compound	symmetry	system	functional	defect formation energy [eV]
AlNbTi<sub>2</sub>C<sub>2</sub>	P3m1	neutral V<sub>Nb</sub> center (3-fold site), relative to the pure elements, supercell of 48 atoms	PET-MAD-S 1.6 (machine-learned potential)	4.39